Calculated properties

Q: What does Boltzmann equation in r2SCAN give for marcasite-type OsP2 (Pnnm)?
A: The orientation-averaged phonon thermal conductivity at room temperature from r²SCAN Boltzmann transport calculations is 39.09 W m⁻¹ K⁻¹, the lattice thermal conductivity anisotropy κ_max/κ_min at room temperature (r2SCAN) is 1.1, the r2SCAN phonon thermal conductivity κph in the direction of poorest heat conduction at room temperature is 37.71 W m⁻¹ K⁻¹ and the r2SCAN BTE mode-averaged phonon linewidth normalized by frequency at room temperature is 0.5 %.

Q: What does Boltzmann equation in r2SCAN give for potassium zinc phosphide (KZnP) (P6₃/mmc, No. 194)?
A: The orientation-averaged phonon thermal conductivity at room temperature from r²SCAN Boltzmann transport calculations is 6.39 W m⁻¹ K⁻¹, the lattice thermal conductivity anisotropy κ_max/κ_min at room temperature (r2SCAN) is 3.2, the r2SCAN phonon thermal conductivity κph in the direction of poorest heat conduction at room temperature is 2.62 W m⁻¹ K⁻¹ and the r2SCAN BTE mode-averaged phonon linewidth normalized by frequency at room temperature is 1.0 %.

Task: estimate the Boltzmann equation in r2SCAN result for BaAgP (P63/mmc).
Answer: orientation-averaged phonon thermal conductivity at room temperature from r²SCAN Boltzmann transport calculations 3.74 W m⁻¹ K⁻¹, lattice thermal conductivity anisotropy κ_max/κ_min at room temperature (r2SCAN) 1.1, r2SCAN phonon thermal conductivity κph in the direction of poorest heat conduction at room temperature 3.65 W m⁻¹ K⁻¹ and r2SCAN BTE mode-averaged phonon linewidth normalized by frequency at room temperature 1.4 %